| formula | system | functional | remark | result |
|---|---|---|---|---|
| bare Ta(110) slab | C atom (bonded to 3 H and Si; one of 3 alike) of intact adsorbed SiMe3Cl, coverage 0.81 per nm² | r2SCAN+rVV10 | at best metastable, as a reacted form is lower | d_C-H 1.09 Å; d_C-Si 1.84 Å; z − z(top heavy atom of the adsorbate-free surface) 4.1 Å |
| bare Si(111), with adatoms and rest atoms (2×2) | C atom (in CH3; bonded to 3 H, and to Si of the surface) of reacted AlMe3 (split into C2H6Al (on Si) and CH3 (on Si)), coverage 0.65 per nm² | r2SCAN+rVV10 | the real surface's full reconstruction is left out; other products may be lower | d_C-H 1.09 Å; C–Si bond length to the surface 1.89 Å; z − z(top heavy atom of the adsorbate-free surface) 0.8 Å |